Compound, Symmetry, System, Method, Remark, "Effective activation energy at 300 °C of diffusion by the Y vacancy, formation plus migration (in the basal plane) [eV]", "Effective activation energy at 300 °C of diffusion by the divacancy, formation plus migration (in the basal plane) [eV]", "Effective activation energy at 300 °C of diffusion by the Y interstitial, formation plus migration (in the basal plane) [eV]"
YAl3, No. 194, Al excess of 0.2 at.%, PBEsol + dilute-defect thermodynamics, the same calculation in r2SCAN missed its lab check on diffusion in compounds; a lower path may exist, 4.12, 4.92, 7.53